Σ27 (115)[1-10] symmetric tilt GB in fcc Cu containing Mo, substitutional at Cu site, 3.01 solute atoms/nm² / PBEsol + Landauer transport (remark: the same calculation in r2SCAN missed its lab check on pure metals' clean boundaries; may depend on the cell's size; may not be converged) / ΔγGB (specific resistance change from the clean GB): 0.4 fΩ m² / resistance-area product: 0.522 fΩ m² / average electron reflection coefficient: 37.1 % / Landauer conductance per unit cross-sectional area: 0.7119 ×10¹⁵ S/m²
Se on Si's site near the interface of pseudomorphic Si0.75Ge0.25 on Si(001), 2.0 Å into the Si from interface 1, at a site bonded to 4 Si / HSE06 (remark: one site in one model; this method missed its lab check) / thermodynamic charge-state transition energy (+2/+1) from the valence band top of Si0.75Ge0.25: 0.28 eV / energy from the +2/+1 defect transition level up to the Si0.75Ge0.25 CBM: 0.63 eV / (+2/+1) charge transition level above the Si VBM: 0.54 eV / E_CBM(Si) − ε(+2/+1): 0.59 eV / thermodynamic charge-state transition energy (+1/0) from the valence band top of Si0.75Ge0.25: 0.64 eV / energy from the +1/0 defect transition level up to the Si0.75Ge0.25 CBM: 0.27 eV
a free-standing (-201) film of 6 cation layers cut from θ (C2/m) Al2O3, indexed on a 11.8 × 2.9 × 5.6 Å cell, 2×1 cell, with 2 H2O taken up on each face per 41 Å² cell / one-shot HSE06 on r2SCAN+rVV10 orbitals and geometries (remark: this method missed its lab check; sensitive to the arrangement of H; the k-mesh can miss a band edge) / depth of the bulk valence band maximum below the average of the two surface vacuum levels: 8.88 eV
diamond cubic silicon, Ru(i), total magnetic moment 1 μB for q = +1 and 2 μB for q = 0 / HISS (remark: such barriers missed their lab check, and real ones can be far lower) / Marcus barrier for hole capture in charge state 0: 0.18 eV